With PBEsol, we obtain for ZnHgBeS3 in #44 a lowest optical phonon at the zone centre (negative if imaginary) of 37.98 cm⁻¹.
With PBEsol, we obtain for SrNbIr2Al in I-4m2 a lowest optical phonon at the zone centre (negative if imaginary) of 117.5 cm⁻¹, a resistivity from phonons at 300 K (in the basal plane) of 55.29 μΩ cm, a resistivity from phonons at 300 K (along c) of 60.65 μΩ cm, an electron-phonon coupling constant λ of 0.474 and an electrons' mean free path at 300 K of 3.401 nm.